Simulation summary

Mo3O8 in Cmmm by r2SCAN+U, harmonic -> lowest phonon among the waves that double the cell (negative if imaginary) by r2SCAN+U -1024 cm⁻¹, most imaginary phonon (negative, or 0 if there is none) by r2SCAN+U -1024 cm⁻¹